When the removal of one iodine atom from an isolated SiBrI molecule to leave SiBr is calculated with r2SCAN-D4//ωB97X-D3(BJ) (remark: not checked against measurements), the dissociation energy at 0 K is 2.92 eV.

When the (CH3)2NNH2* + O* → CH3N(CH2)NH2* + OH* step on the (110) surface of Mo is calculated with optB88-vdW//rev-vdW-DF2 (remark: not checked against measurements), the reaction energy at infinite separation of the adsorbed species is 0.44 eV.

When a free-standing (001) slab of monoclinic (P21/c) Hf0.5Zr0.5O2 with 6 cation layers (alternate-plane Hf/Zr ordering, ε_biaxial = +3%, bare surfaces) is calculated with r2SCAN+rVV10 (remark: not checked against measurements; the k-mesh can miss a band edge), the EA (bulk band edge, mean of both faces) is 3.25 eV.

We ran scalar-relativistic LDA on a neutral Se atom interacting with a neutral Sr atom in vacuum (lowest state identified, atoms colliding head-on, vs. initial relative kinetic energy) (remark: not checked against measurements) and found that its distance of closest approach at 1000 eV is 0.619 Å and its distance of closest approach at 3000 eV is 0.437 Å.